Relaxed structures from a DFT study of ZrI4 adsorbed on Al-terminated D023-ZrAl3(110)

They can include metastable forms and reference structures, such as a clean host or a free molecule. Learned potentials proposed many of the starting structures, and made any amorphous part.

A slab (Al66I4Zr19), relaxed in rev-vdW-DF2 with the first 48 atoms held:
89
Lattice="12.1265 0 0 -0.2084 12.1247 0 0 0 25" pbc="T T F"
Al 6.063 0 6
Al 0.993 1.01 6
Al 8.05 2.021 6
Al 2.979 3.031 6
Al 10.036 4.042 6
Al 4.966 5.052 6
Al -0.104 6.062 6
Al 6.952 7.073 6
Al 1.882 8.083 6
Al 8.938 9.094 6
Al 3.869 10.104 6
Al 10.925 11.114 6
Al 3.529 0.505 7.417
Zr 10.662 1.439 7.417
Zr 5.437 2.602 7.417
Al 0.444 3.537 7.417
Al 7.502 4.546 7.417
Zr 2.508 5.481 7.417
Zr 9.41 6.644 7.417
Al 4.416 7.579 7.417
Al 11.474 8.588 7.417
Zr 6.481 9.523 7.417
Zr 1.256 10.685 7.417
Al 8.389 11.62 7.417
Al 6.063 0 8.834
Al 0.993 1.01 8.834
Al 8.05 2.021 8.834
Al 2.979 3.031 8.834
Al 10.036 4.042 8.834
Al 4.966 5.052 8.834
Al -0.104 6.062 8.834
Al 6.952 7.073 8.834
Al 1.882 8.083 8.834
Al 8.938 9.094 8.834
Al 3.869 10.104 8.834
Al 10.925 11.114 8.834
Zr 3.451 0.581 10.25
Al 10.584 1.516 10.25
Al 5.515 2.525 10.25
Zr 0.522 3.46 10.25
Zr 7.423 4.623 10.25
Al 2.43 5.558 10.25
Al 9.488 6.567 10.25
Zr 4.495 7.502 10.25
Zr 11.396 8.665 10.25
Al 6.403 9.599 10.25
Al 1.334 10.608 10.25
Zr 8.467 11.543 10.25
Al 6.069 0.004 11.595
Al 8.046 2.015 11.595
Al 10.029 4.049 11.559
Al -0.104 6.067 11.581
Al 1.878 8.083 11.581
Al 3.861 10.111 11.559
Al 0.987 1.007 11.676
Al 2.976 3.014 11.703
Al 4.983 5.056 11.703
Al 6.956 7.079 11.676
Al 8.953 9.116 11.721
Al 10.902 11.099 11.721
Zr 10.641 1.463 13.03
Zr 2.493 5.496 13.024
Zr 9.427 6.643 13.042
Zr 6.457 9.543 13.03
Zr 1.257 10.668 13.042
Zr 5.458 2.582 13.15
Al 3.445 0.559 13.368
Al 0.515 3.471 13.385
Al 7.446 4.629 13.368
Al 4.484 7.508 13.385
Al 11.398 8.662 13.431
Al 8.418 11.592 13.404
Al 10.07 4.07 14.202
Al -0.09 6.066 14.234
Al 1.878 8.069 14.234
Al 3.84 10.069 14.202
Al 8.107 2.049 14.33
Al 5.827 12.067 14.33
Al 0.95 0.987 14.457
Al 6.975 7.116 14.457
Al 8.932 9.131 14.548
Al 10.887 11.121 14.548
Al 2.96 3.093 14.554
Al 4.904 5.07 14.553
Zr 5.592 2.449 16.218
I 8.348 2.458 17.114
I 5.424 11.817 17.115
I 2.818 2.433 17.226
I 5.56 5.223 17.226

A slab (Al66I4Zr19), relaxed in rev-vdW-DF2 with the first 48 atoms held:
89
Lattice="12.1265 0 0 -0.2084 12.1247 0 0 0 25" pbc="T T F"
Al 6.063 0 6
Al 0.993 1.01 6
Al 8.05 2.021 6
Al 2.979 3.031 6
Al 10.036 4.042 6
Al 4.966 5.052 6
Al -0.104 6.062 6
Al 6.952 7.073 6
Al 1.882 8.083 6
Al 8.938 9.094 6
Al 3.869 10.104 6
Al 10.925 11.114 6
Al 3.529 0.505 7.417
Zr 10.662 1.439 7.417
Zr 5.437 2.602 7.417
Al 0.444 3.537 7.417
Al 7.502 4.546 7.417
Zr 2.508 5.481 7.417
Zr 9.41 6.644 7.417
Al 4.416 7.579 7.417
Al 11.474 8.588 7.417
Zr 6.481 9.523 7.417
Zr 1.256 10.685 7.417
Al 8.389 11.62 7.417
Al 6.063 0 8.834
Al 0.993 1.01 8.834
Al 8.05 2.021 8.834
Al 2.979 3.031 8.834
Al 10.036 4.042 8.834
Al 4.966 5.052 8.834
Al -0.104 6.062 8.834
Al 6.952 7.073 8.834
Al 1.882 8.083 8.834
Al 8.938 9.094 8.834
Al 3.869 10.104 8.834
Al 10.925 11.114 8.834
Zr 3.451 0.581 10.25
Al 10.584 1.516 10.25
Al 5.515 2.525 10.25
Zr 0.522 3.46 10.25
Zr 7.423 4.623 10.25
Al 2.43 5.558 10.25
Al 9.488 6.567 10.25
Zr 4.495 7.502 10.25
Zr 11.396 8.665 10.25
Al 6.403 9.599 10.25
Al 1.334 10.608 10.25
Zr 8.467 11.543 10.25
Al 6.069 0.001 11.558
Al 8.05 2.025 11.589
Al 10.032 4.041 11.59
Al -0.105 6.056 11.559
Al 1.873 8.078 11.608
Al 3.874 10.113 11.608
Al 1.004 1.024 11.717
Al 2.964 3.029 11.703
Al 4.97 5.062 11.702
Al 6.942 7.068 11.702
Al 8.94 9.109 11.704
Al 10.911 11.104 11.717
Zr 10.647 1.455 13.049
Zr 5.427 2.621 13.049
Zr 2.505 5.491 13.049
Zr 9.391 6.653 13.049
Zr 1.262 10.68 13.026
Zr 6.472 9.525 13.051
Al 4.426 7.569 13.223
Al 3.469 0.563 13.396
Al 0.511 3.473 13.428
Al 7.423 4.624 13.419
Al 11.416 8.647 13.395
Al 8.455 11.554 13.427
Al 6.076 0.028 14.2
Al 8.041 2.034 14.246
Al 10.023 4.05 14.246
Al 11.995 6.05 14.201
Al 1.84 8.117 14.335
Al 3.834 10.146 14.336
Al 1 1.004 14.53
Al 2.968 3.006 14.529
Al 8.966 9.107 14.529
Al 10.933 11.108 14.53
Al 4.959 5.021 14.632
Al 6.983 7.08 14.635
Zr 4.452 7.544 16.13
I 1.635 7.579 17.064
I 4.366 10.359 17.067
I 4.433 4.888 17.392
I 7.11 7.612 17.393

A slab (Al66I4Zr19), relaxed in rev-vdW-DF2 with the first 48 atoms held:
89
Lattice="12.1265 0 0 -0.2084 12.1247 0 0 0 25" pbc="T T F"
Al 6.063 0 6
Al 0.993 1.01 6
Al 8.05 2.021 6
Al 2.979 3.031 6
Al 10.036 4.042 6
Al 4.966 5.052 6
Al -0.104 6.062 6
Al 6.952 7.073 6
Al 1.882 8.083 6
Al 8.938 9.094 6
Al 3.869 10.104 6
Al 10.925 11.114 6
Al 3.529 0.505 7.417
Zr 10.662 1.439 7.417
Zr 5.437 2.602 7.417
Al 0.444 3.537 7.417
Al 7.502 4.546 7.417
Zr 2.508 5.481 7.417
Zr 9.41 6.644 7.417
Al 4.416 7.579 7.417
Al 11.474 8.588 7.417
Zr 6.481 9.523 7.417
Zr 1.256 10.685 7.417
Al 8.389 11.62 7.417
Al 6.063 0 8.834
Al 0.993 1.01 8.834
Al 8.05 2.021 8.834
Al 2.979 3.031 8.834
Al 10.036 4.042 8.834
Al 4.966 5.052 8.834
Al -0.104 6.062 8.834
Al 6.952 7.073 8.834
Al 1.882 8.083 8.834
Al 8.938 9.094 8.834
Al 3.869 10.104 8.834
Al 10.925 11.114 8.834
Zr 3.451 0.581 10.25
Al 10.584 1.516 10.25
Al 5.515 2.525 10.25
Zr 0.522 3.46 10.25
Zr 7.423 4.623 10.25
Al 2.43 5.558 10.25
Al 9.488 6.567 10.25
Zr 4.495 7.502 10.25
Zr 11.396 8.665 10.25
Al 6.403 9.599 10.25
Al 1.334 10.608 10.25
Zr 8.467 11.543 10.25
Al 8.051 2.017 11.595
Al 10.038 4.035 11.594
Al -0.102 6.058 11.555
Al 1.87 8.075 11.588
Al 3.878 10.121 11.61
Al 5.855 12.118 11.573
Al 1.003 1.031 11.71
Al 2.964 3.036 11.719
Al 4.98 5.06 11.705
Al 6.948 7.086 11.701
Al 8.927 9.121 11.731
Al 10.911 11.107 11.712
Zr 10.659 1.454 13.049
Zr 1.263 10.692 13.01
Zr 5.438 2.612 13.051
Zr 2.52 5.489 13.078
Zr 9.389 6.65 13.055
Al 4.431 7.576 13.136
Zr 6.457 9.54 13.196
Al 7.456 4.557 13.317
Al 11.508 8.596 13.311
Al 3.454 0.59 13.383
Al 0.519 3.47 13.413
Al 8.474 11.566 13.362
Al 6.063 0.073 14.217
Al 11.989 6.023 14.218
Al 8.053 2.028 14.261
Al 10.03 4.038 14.257
Al 1.904 8.155 14.308
Al 3.802 10.229 14.352
Al 0.996 1.008 14.534
Al 7.005 6.918 14.539
Al 10.941 11.081 14.524
Al 2.974 3.005 14.552
Al 9.135 9.023 14.582
Al 4.974 4.989 14.663
Zr 4.516 7.695 15.926
I 6.968 9.391 16.385
I 1.723 6.921 16.829
I 3.567 10.305 17.138
I 5.239 5.31 17.474
